First-principles data

BaScCuSe3 (Cmcm)
functional: DFT (r2SCAN)
calculated smallest direct gap: 1.090 eV

Cs3KAu2AsP (Pm), -2% biaxial strain in the (001) plane
functional: TASK
calculated smallest direct gap: 1.680 eV

Zn4Sb2IBr (I-4), on the lattice of Zn4As2IBr
functional: SCAN
calculated smallest direct gap: 1.447 eV

CaTiO3 (Imma), on the lattice of CaSnO3
functional: WC
calculated smallest direct gap: 2.063 eV
experiment: unstrained CaTiO3 (orthorhombic perovskite, Pnma): smallest direct gap = 3.5 eV (Gamma-Gamma, approximate)